DFT results

Li4CoPdO6 (space group C2); r2SCAN+U; nearest neighbours (Co–O) 1.89 Å; nearest neighbours (Pd–O) 2.00 Å; nearest neighbours (Li–O) 2.01 Å
Co4As3P (space group Pm); r²SCAN; nearest neighbours (Co–P) 2.18 Å; nearest neighbours (Co–As) 2.28 Å
C2 P1 Si1 Zr4 (space group P-6m2, no. 187); r²SCAN; nearest neighbours (Zr–C) 2.33 Å; nearest neighbours (Zr–P) 2.65 Å; nearest neighbours (Zr–Si) 2.84 Å
Ac2 Cu1 O6 Ru1 (space group I4/m, no. 87); r2SCAN+U; nearest neighbours (Ru–O) 1.94 Å; nearest neighbours (Cu–O) 2.02 Å; nearest neighbours (Ac–O) 2.59 Å
Na2ScInSe4 (space group P2/m); r²SCAN; nearest neighbours (Sc–Se) 2.73 Å; nearest neighbours (In–Se) 2.75 Å; nearest neighbours (Na–Se) 2.97 Å
Cu1 O5 Os1 Pb1 (space group C2/c, no. 15); r²SCAN; nearest neighbours (Os–O) 1.83 Å; nearest neighbours (Cu–O) 1.92 Å; nearest neighbours (Pb–O) 2.42 Å
Ba1 Ca1 Pt2 Zn2 (space group P-3m1, no. 164); r²SCAN; nearest neighbours (Pt–Zn) 2.55 Å; nearest neighbours (Ca–Zn) 3.07 Å; nearest neighbours (Ba–Pt) 3.46 Å
Co4 In1 S8 (space group F-43m, no. 216); r²SCAN; nearest neighbours (Co–S) 2.23 Å; nearest neighbours (In–S) 2.42 Å
HgCrAsO6 (space group P312); r2SCAN+U; nearest neighbours (As–O) 1.83 Å; nearest neighbours (Cr–O) 1.86 Å; nearest neighbours (Hg–O) 2.37 Å
Sr5In2Ge (space group I4/mcm); r²SCAN; nearest neighbours (In–In) 2.79 Å; nearest neighbours (Sr–In) 3.41 Å; nearest neighbours (Sr–Ge) 3.54 Å
Cu2 Ga1 S4 Tl1 (space group I-42m, no. 121); r²SCAN; nearest neighbours (Cu–S) 2.30 Å; nearest neighbours (Ga–S) 2.30 Å; nearest neighbours (Tl–S) 2.58 Å
FeB-type thorium monosilicide; r²SCAN; nearest neighbours (Si–Si) 2.62 Å; nearest neighbours (Th–Si) 3.06 Å